cobalt metal [Fm-3m, #225], free-standing 1 nm thick (111) film, conduction along [10-1] at 300 K, 5 atomic planes thick; r2SCAN on rescaled PBEsol geometries (remark: not checked against measurements; a lower magnetic state may have been missed); G_ball/W (ΔE_F = -0.2 eV): 15.5 G₀/nm; G_ball/W (ΔE_F = -0.1 eV): 15.4 G₀/nm; G_ball/W (ΔE_F = +0.1 eV): 15.7 G₀/nm; G_ball/W (ΔE_F = +0.2 eV): 15.5 G₀/nm
β-gallium sesquioxide, N–N defect pair (N_O–N_O), charge +1, spin 1/2, on the O site with 3 Ga at a mean 1.87 Å and the O site with 3 Ga at a mean 1.87 Å, about C2h symmetry, nucleus: N with 1 N at 1.37 Å and 3 Ga at 1.97 to 2.30 Å, part of the defect and with the most spin, mean of 2 alike; hybrid DFT (HSE06) (remark: this charge is never the stable one); p-projected spin magnetization within the atom's PAW sphere: 0.253 electrons
elementary step N(CH₃)₂* + * → CH₃NCH₂* + H* on W(110); rev-vdW-DF2; carbon-hydrogen distance in the activated complex (bond being broken): 1.47 angstrom; magnitude of the TS imaginary frequency with the slab atoms held fixed: 1078 cm^-1; transition-state net Bader charge of the adsorbate: -0.78 e; ZPE correction to the forward barrier: -0.14 eV
alpha-quartz silicon(IV) oxide, Si vacancy (V_Si), defect charge of -4; DFT (r2SCAN) (remark: such values missed their lab check; an unsure alignment; the frozen core may make Si's shifts 10 to 20% too large); initial-state Si 2p core-level binding energy shift relative to the pristine crystal for an atom 6.0 Å from the defect center: -3.82 eV
amorphous In-Ga-Zn oxide (In:Ga:Zn = 1:1:2), O atom (of a hydroxyl; neighbours Ga at 1.91 Å (which has 4 O), Zn at 2.00 Å (4 O); H at 0.968 Å; 0.97 Å from the defect) at interstitial H (charge +1; as a hydroxyl; nearest metals Ga at 2.4 Å, Zn at 2.5 Å, Ga at 3.2 Å, In at 3.3 Å and In at 3.6 Å), 1 eV broadening, energy scale calibrated to ZnO's measured peak; LAK with a full core hole on r2SCAN geometries (remark: not checked against measurements; a learned potential made the glass); oxygen K-shell absorption cross-section σ at the spectrum's only peak: 1.73 Mb
monoclinic P21/c Hf₀.₅Zr₀.₅O₂ with 6.25% cation-site Y doping and 1.56% of O sites vacant for charge compensation, ε_xx = ε_yy = +1% referred to the polar phase's (001) plane, this phase's own lowest-energy orientation, one SQS realization, Hf₁₅Zr₁₅Y₂O₆₃; r2SCAN+rVV10; ⟨Z*⟩ of Y: 3.91 e; ⟨Z*⟩ of Hf: 5.13 e; ⟨Z*⟩ of Zr: 5.21 e; ⟨Z*⟩ of O: -2.59 e
m-HfO₂(-111) with surface hydroxyls present as bridging OH (2.3 nm⁻²) and terminal OH (2.3 nm⁻²), 1.31 nm² supercell; HSE06-D3(BJ)//r2SCAN+rVV10; E_HOMO − E_vac of the slab: -7.74 eV; energy of the slab's lowest empty electronic level with the vacuum level at zero: -1.76 eV
carbon on the oxygen site with added fluorine near the interface of a-Al₂O₃ on a-InGaZnO₄, 6.3 Å into the a-InGaZnO₄ from interface 2; DFT (r2SCAN) (remark: one site in one model; includes a wider rearrangement of the stack; an unsure charge correction; not checked against measurements); E_b(F) at constant q = +4 (vs. free F atom, E_b > 0 means bound): 5.77 eV; E_b(F) at E_F = E_V of a-InGaZnO₄ (vs. free F atom, E_b > 0 means bound): 5.77 eV; binding energy of F relative to a free F atom (positive if bound), Fermi level at midgap of amorphous InGaZnO₄: 5.95 eV; energy released on binding a free F atom, with the Fermi level at the conduction-band minimum of amorphous InGaZnO₄: 6.70 eV
wurtzite CoO(0001) with 5.7 bridging OH per nm² (a model of cobalt's native oxide), reaction Ru(tmm)(CO)3 → C7H5O3Ru* + H* (by C-H scission, and then H2O leaves to the gas; Ru(tmm)(CO)3 = tricarbonyl(trimethylenemethane)ruthenium) at a full inhibitor layer of acetylacetone (enol) (bound by Hacac + OH* → C5H7O2* + H2O; 2.8 per nm²), 1.40 nm² cell; r2SCAN+rVV10; length of the reacting H–O bond in the transition-state structure: 1.07 angstrom; length of the reacting C–Co bond in the transition-state structure: 2.86 angstrom; length of the reacting C–H bond in the transition-state structure: 1.65 angstrom; length of the reacting O–Co bond in the transition-state structure: 3.13 angstrom
Si₂Cl₆ adsorbed on the Si-terminated Mo₅Si₃(110) surface; detailed balance with unit sticking on rev-vdW-DF2 (remark: this method missed its lab check on binding energies); log10(k_des/s⁻¹) at 200 °C: 11.9; log10(k_des/s⁻¹) at 300 °C: 12.7; log10(k_des/s⁻¹) at 400 °C: 13.2
F-covered Mo(100) at a coverage of 10.1 F atoms/nm², starting from the clean surface, removal of one surface atom as Mo(g), 0.79 nm² surface cell; RPBE//r2SCAN+rVV10 (remark: not checked against measurements; an upper bound; r2SCAN+rVV10's magnetism here may be an artefact); lowest removal energy found among the sites, with any ligands supplied by the surface: 6.69 eV
a-InGaO (In:Ga = 2:1), O atom (bonded to 3 In and 1 Ga; 2.16 Å from the defect) at interstitial H (charge -1; as H on metal; nearest metals In at 1.8 Å, In at 2.2 Å, Ga at 2.3 Å, In at 2.6 Å and Ga at 3.5 Å); DFT (r2SCAN) (remark: such values missed their lab check; a learned potential made the glass; usually not the lowest form at this charge); oxygen-17 quadrupolar coupling C_Q: -2.32 MHz; quadrupolar asymmetry parameter η_Q: 0.68